| Crystal | Case | Method | Remark | Result |
|---|---|---|---|---|
| initially bare Mo(110), after adsorbing 3.6 Cl per nm² | reaction 1/2 Cl2(g) → Cl(surface), 0.84 nm² cell | RPBE//r²SCAN+rVV10 | r2SCAN+rVV10 missed its lab check | ΔEr averaged over coverage from 0 to this value -2.56 eV; average ΔE of reaction over the coverage range from 1.2 per nm² to the present coverage -2.56 eV |
| clean (101) surface of anatase TiO2 with 1.7 O nm⁻² exchanged for Cl at a ratio of 2 Cl per O | reaction O(surface) + Cl2(g) → 2 Cl(surface) + 1/2 O2(g), lateral cell area of 1.16 nm² | RPBE//r²SCAN+rVV10 | not checked against measurements | ΔEr averaged over coverage from 0 to this value 0.19 eV |
| initially bare bixbyite Y2O3(111), after adsorbing 3.1 HCl per nm² | reaction HCl(g) → HCl(surface, split or whole), 1.94 nm² cell | rev-vdW-DF2//r²SCAN+rVV10 | not checked against measurements; a rebuilt layer, which a real surface needn't reach | ΔEr averaged over coverage from 0 to this value -2.59 eV; average ΔE of reaction over the coverage range from 1.5 per nm² to the present coverage -2.10 eV |
| structurally rearranged OH-functionalized amorphous SiO2 that has adsorbed 4.1 HCl molecules per square nanometer | reaction HCl(g) → HCl(surface, split or whole), lateral cell area of 1.45 nm² | RPBE//r²SCAN+rVV10 | not checked against measurements; a rebuilt layer, which a real surface needn't reach; one patch of a glass that a learned potential made | ΔEr averaged over coverage from 0 to this value -0.17 eV; average ΔE of reaction over the coverage range from 2.8 per nm² to the present coverage -0.16 eV |
| initially bare amorphous InGaZnO4, after adsorbing 0.9 HCl per nm² | reaction HCl(g) → HCl(surface, split or whole), 1.16 nm² cell | RPBE//r²SCAN+rVV10 | not checked against measurements; one patch of a glass that a learned potential made | ΔEr averaged over coverage from 0 to this value -1.84 eV |
| initially bare Ge(100), with buckled dimers (p(2×2)), after adsorbing 6.3 HF per nm² | reaction HF(g) → HF(surface, split or whole), 1.28 nm² cell | rev-vdW-DF2//r²SCAN+rVV10 | r2SCAN+rVV10 missed its lab check on metals; a rebuilt layer, which a real surface needn't reach | ΔEr averaged over coverage from 0 to this value -0.90 eV; average ΔE of reaction over the coverage range from 4.7 per nm² to the present coverage -0.44 eV |
| Al(110) surface carrying 4.4 adsorbed bromine atoms per nm², with no termination before adsorption | reaction Br(g) → Br(surface), lateral cell area of 0.90 nm² | rev-vdW-DF2//r²SCAN+rVV10 | r2SCAN+rVV10 missed its lab check | ΔEr averaged over coverage from 0 to this value -3.23 eV |
| β-Si3N4(0001) (6.0 NH2/nm², 6.0 NH/nm²) after uptake of 1.3 HF/nm² | reaction HF(g) → HF(surface, split or whole), lateral cell area of 1.50 nm² | rev-vdW-DF2//r²SCAN+rVV10 | not checked against measurements | ΔEr averaged over coverage from 0 to this value -1.03 eV; average ΔE of reaction over the coverage range from 0.7 per nm² to the present coverage -1.26 eV |